NH$_3$* + F* ⟶ NH$_2$* + HF* on the mixed Ni-Si termination of NiSi(010) with axes b < a < c by rev-vdW-DF2 → nitrogen-hydrogen distance in the activated complex (bond being broken) 2.56 Å, r(H···F) of the newly forming bond in the transition structure 0.94 Å, TS imaginary mode frequency with a frozen slab (absolute value) 329 1/cm, net QTAIM charge on the adsorbate in the transition state -0.80 e, ΔE$_{ZPE}$‡ for the forward reaction -0.14 eV